hexagonal BaBr2 (P-62m), (10-10) slab, slab thickness = 7.3 Å
functional: vdW-DF-cx
ionization potential: 6.96 eV

ordered MoSe0.5Te1.5 (Cm), 2D form, 2-layer slab
functional: rVV10
remark: doubtful
ionization potential: 5.23 eV

ordered Sn0.5Ge0.5O2 (Pmmm), (0 0 1) slab, slab thickness = 9.8 Å
functional: mTASK
ionization potential: 6.75 eV

Ag2Se (silver selenide) (Pnma), (0 1 0) slab, slab thickness = 7.2 Å
functional: HLE16
ionization potential: 5.99 eV

ZnAs2 (zinc arsenide) (P43212), (1 0 0) slab, slab thickness = 8.0 Å
functional: r2SCAN+D3(BJ)-ATM
ionization potential: 4.61 eV

InGaAl2O6 (C2/c), (100) surface, 8.0 Å film
functional: LDA
ionization potential: 7.62 eV

InSb2Se (P-1), (0 1 0) slab, slab thickness = 20.9 Å
functional: r2SCAN
ionization potential: 4.92 eV

Ba4PbAt4 (C2/m), (1 1 0) slab, slab thickness = 9.6 Å
functional: HSE06
ionization potential: 3.16 eV

WSTe, neutral sulfur monovacancy (VS) in a sheet, simulation box of 36 atoms
functional: vdW-DF-cx
ionization potential: 4.98 eV

Cd4ZnS4Te (R3m), (11-20) surface, 6.2 Å film
functional: r2SCAN
ionization potential: 5.90 eV

La3ScO6 (Amm2), (010) surface, 18.7 Å film
functional: r2SCAN
ionization potential: 4.90 eV

Y2NiF8 (yttrium nickel fluoride) (C2/m), (0 0 1) slab, slab thickness = 8.6 Å
functional: PBEsol
ionization potential: 5.30 eV

SrTaF7 (P21/m), (010) surface, 3.6 Å film
functional: MS-PBEl
ionization potential: 8.74 eV

CaPS3, selenium replacing phosphorus (SeP) in a sheet, 1 in every 6 substituted
functional: PBEsol
remark: doubtful: the cell's symmetry or starting geometry may have kept it from a lower structure
ionization potential: 5.88 eV

YFBr2, 2D form
functional: LDA
ionization potential: 7.44 eV

Ag2Zn2TeO6 (C2/m), (0 1 0) slab, slab thickness = 13.8 Å
functional: HSE06
ionization potential: 5.79 eV

KBiO2 (C2/c), (100) surface, 6.4 Å film
functional: PBEsol
ionization potential: 5.03 eV

IrSbTe (P213), (0 0 1) slab, slab thickness = 9.6 Å
functional: N12-SX
ionization potential: 4.86 eV

PdTl2Cl6 (Fm-3m), (110) surface, 13.7 Å film
functional: MGGAC
ionization potential: 7.68 eV

SbGaTe3 (P21/m), sheet, 2 layers
functional: rVV10
ionization potential: 4.90 eV

AuCuSeS3 (P21/m), (0 0 1) slab, slab thickness = 15.3 Å
functional: HSE06
ionization potential: 5.61 eV

CsNa2CuS2 (cesium sodium copper sulfide) (I4/mmm), (1 0 0) slab, slab thickness = 9.9 Å
functional: r2SCAN
ionization potential: 3.63 eV

Cs3ReO4 (cesium rhenium oxide) (I-42m), (1 0 0) slab, slab thickness = 10.1 Å
functional: r2SCAN
ionization potential: 2.96 eV

ordered Ga0.5Al0.5Se0.5S0.5 (P-3m1), 2D form, 4-layer slab
functional: r2SCAN
ionization potential: 6.25 eV